At the r²SCAN+rVV10 level, the reaction Si-O + CH3OH → Si-OCH3 + H-O of one molecule with one Si-O bond in amorphous Si42C10O64 cell representing H-free SiOC with 9 at.% C (transition state for one representative 1.66 Å bond, attacked Si coordinated to 3 O and 1 C, leaving O coordinated to 2 Si at 129° to that bond) (remark: the glass is a bond-switching model) shows an attacked-Si Bader charge of 3.11 e, a QTAIM charge of the leaving O atom of -1.54 e, a Bader charge on the O atom of the molecule of -1.32 e and a Bader effective charge of the H atom that undergoes transfer of 0.65 e.
At the r²SCAN+rVV10 level, the reaction Si-O + HCl → Si-Cl + H-O of one molecule with one Si-O bond in borosilicate glass (BSG) with 4 B atoms per 15 Si atoms (Si30B8O72 cell) (one typical scissile bond of 1.61 Å in the bare host, first coordination shell of the Si to be attacked: 4 O, of the leaving O: 2 Si subtending 144°) (remark: the glass is a bond-switching model) shows an attacked-Si Bader charge of 3.28 e and a QTAIM charge of the leaving O atom of -1.63 e.
According to r²SCAN+rVV10, the reaction Si-H + NH3 → Si-NH2 + H2 of one molecule with one Si-H bond in hydrogenated amorphous silicon, with 10% H (modelled as H12Si108) (at one 1.5 Å bond picked as typical, with the attacked Si bonded to H at 1.50, Si at 2.35, Si at 2.36 and Si at 2.36 Å, and the leaving H to 1 Si, before the molecule comes) (remark: a learned potential made the glass) has an attacked-Si Bader charge of 0.68 e and a QTAIM charge of the leaving H atom of -0.63 e.
According to r²SCAN+rVV10, the reaction Si-CH3 + HBr → Si-Br + CH4 of one molecule with one Si-CH3 bond in amorphous organosilicate dielectric (SiCOH) averaging 0.33 methyl groups per silicon atom (simulated as Si30C10O55H30) (transition state of attack on Si (linked to 3 O, 1 C) with C leaving (linked to 3 H, 1 Si, at 110°/110°/112° to the bond), for one representative linkage of 1.83 Å) (remark: the glass is a bond-switching model) has an attacked-Si Bader charge of 3.16 e, a QTAIM charge of the leaving C atom of -0.52 e, a Bader charge on the Br atom of the molecule of -0.60 e and a Bader effective charge of the H atom that undergoes transfer of 0.08 e.
According to r²SCAN+rVV10, the reaction Si-O + HCl → Si-Cl + H-O of one molecule with one Si-O bond in a-SiO2 (normal density, bond-switching model) (one typical scissile bond of 1.62 Å in the bare host, first coordination shell of the Si to be attacked: 4 O, of the leaving O: 2 Si subtending 156°) (remark: the glass is a bond-switching model) has an attacked-Si Bader charge of 3.27 e and a QTAIM charge of the leaving O atom of -1.63 e.
According to r²SCAN+rVV10, the reaction Si-O + H2S → Si-SH + H-O of one molecule with one Si-O bond in amorphous HfSiO4 (at one 1.6 Å bond picked for a low transition state, with the attacked Si bonded to 4 O, and the leaving O to 2 Si at an angle of 130° to the bond, in the product) (remark: a learned potential made the glass; the molecule splits at another bond first; the attacked bond doesn't fully break) has an attacked-Si Bader charge of 3.14 e, a QTAIM charge of the leaving O atom of -1.54 e, a Bader charge on the S atom of the molecule of -0.67 e and a Bader effective charge of the H atom that undergoes transfer of 0.67 e.
At the r²SCAN+rVV10 level, the reaction Si-H + HBr → Si-Br + H2 of one molecule with one Si-H bond in hydrogenated amorphous silicon carbide (a-SiC:H, 42 at.% H, Si40C44H60 cell) (at one 1.49 Å bond picked for a low product, with the attacked Si bonded to 1 H and 3 C, and the leaving H to 1 Si, with the molecule beside it, before it reacts) (remark: the glass is a bond-switching model) shows an attacked-Si Bader charge of 2.75 e, a QTAIM charge of the leaving H atom of -0.62 e, a Bader charge on the Br atom of the molecule of -0.29 e and a Bader effective charge of the H atom that undergoes transfer of 0.23 e.
According to r²SCAN+rVV10, the reaction Si-N + H2 → Si-H + H-N of one molecule with one Si-N bond in hydrogenated amorphous silicon carbonitride (SiCN:H) with 21% H (modelled as Si46N32C26H28) (at one 1.79 Å bond picked as typical, with the attacked Si bonded to 4 N, and the leaving N to 3 Si at angles of 115° and 124° to the bond, with the molecule beside it, before it reacts) (remark: the glass is a bond-switching model) has an attacked-Si Bader charge of 3.02 e, a QTAIM charge of the leaving N atom of -2.29 e, a partial charge (Bader) on the attacking H of the molecule of -0.03 e and a Bader effective charge of the H atom that undergoes transfer of 0.00 e.
According to r²SCAN+rVV10, the reaction Si-O + H2S → Si-SH + H-O of one molecule with one Si-O bond in borophosphosilicate glass with three B and two P to 14 Si (modelled as Si28B6P4O75) (at one 1.62 Å bond picked for a low transition state, with the attacked Si bonded to 4 O, and the leaving O to 2 Si at an angle of 144° to the bond, with the molecule beside it, before it reacts) (remark: the glass is a bond-switching model) has an attacked-Si Bader charge of 3.27 e, a QTAIM charge of the leaving O atom of -1.64 e, a Bader charge on the S atom of the molecule of 0.07 e and a Bader effective charge of the H atom that undergoes transfer of 0.01 e.
At the r²SCAN+rVV10 level, the reaction Si-N + H2 → Si-H + H-N of one molecule with one Si-N bond in glassy Hf2Si2O5N2 (at one 1.68 Å bond picked for a low transition state, with the attacked Si bonded to 2 O and 2 N, and the leaving N to 2 Si and 1 Hf at angles of 121° and 128° to the bond, before the molecule comes) (remark: a learned potential made the glass) shows an attacked-Si Bader charge of 3.20 e and a QTAIM charge of the leaving N atom of -2.14 e.
At the r²SCAN+rVV10 level, the reaction Si-O + HBr → Si-Br + H-O of one molecule with one Si-O bond in amorphous La2Si2O7 (at one 1.63 Å bond picked as typical, with the attacked Si bonded to 4 O, and the leaving O to 1 Si and 2 La at angles of 103° and 134° to the bond, in the product) (remark: a learned potential made the glass; other bonds change too; the molecule splits at another bond first) shows an attacked-Si Bader charge of 3.12 e, a QTAIM charge of the leaving O atom of -1.30 e, a Bader charge on the Br atom of the molecule of -0.73 e and a Bader effective charge of the H atom that undergoes transfer of 0.59 e.
According to r²SCAN+rVV10, the reaction Si-O + NH3 → Si-NH2 + H-O of one molecule with one Si-O bond in glassy Y2Si2O7 (unperturbed glass, typical 1.64 Å Si–O bond, attacked Si bonded to 4 O, the O that leaves bonded to 1 Si and 2 Y at 121° and 128° to the bond) (remark: a learned potential made the glass) has an attacked-Si Bader charge of 3.21 e and a QTAIM charge of the leaving O atom of -1.56 e.
According to r²SCAN+rVV10, the reaction Si-O + H2S → Si-SH + H-O of one molecule with one Si-O bond in amorphous SiO2 with one OH group per six Si atoms (Si36O75H6 model) (before the molecule arrives, at one 1.63 Å bond selected for its low-energy transition state, attacked Si coordinated to 4 O, leaving O to 2 Si at 136° to that bond) (remark: the glass is a bond-switching model) has an attacked-Si Bader charge of 3.26 e and a QTAIM charge of the leaving O atom of -1.62 e.
At the r²SCAN+rVV10 level, the reaction Si-CH3 + CH3OH → Si-OCH3 + CH4 of one molecule with one Si-CH3 bond in organosilicate glass (SiCOH) with one methyl group to each Si (modelled as Si22C22O33H66) (at one 1.84 Å bond picked as typical, with the attacked Si bonded to 3 O and 1 C, and the leaving C to 3 H and 1 Si at angles of 110°, 111° and 112° to the bond, in the product) (remark: the glass is a bond-switching model) shows an attacked-Si Bader charge of 3.26 e and a Bader charge on the O atom of the molecule of -1.39 e.
At the r²SCAN+rVV10 level, the reaction Si-O + CH3OH → Si-OCH3 + H-O of one molecule with one Si-O bond in amorphous porous organosilicate (SiCOH) with a 2:3 molar ratio of methyl groups to silicon (Si27C18O45H54 structural model) (before the molecule arrives, at one 1.61 Å bond selected for its low-energy transition state, attacked Si coordinated to 4 O, leaving O to 2 Si at 148° to that bond) (remark: the glass is a bond-switching model) shows an attacked-Si Bader charge of 3.27 e and a QTAIM charge of the leaving O atom of -1.64 e.
According to r²SCAN+rVV10, the reaction Si-Si + HBr → Si-Br + H-Si of one molecule with one Si-Si bond in SiOₓ (amorphous, x = 1.75, cell formula Si40O70) (FS, typical 2.35 Å Si–Si bond with attacked Si (3 O, 1 Si) and leaving Si (3 O, 1 Si, angles to the bond 106°, 109°, 117°)) (remark: the glass is a bond-switching model; other bonds change too) has an attacked-Si Bader charge of 3.08 e, a QTAIM charge of the leaving Si atom of 3.17 e, a Bader charge on the Br atom of the molecule of -0.65 e and a Bader effective charge of the H atom that undergoes transfer of -0.75 e.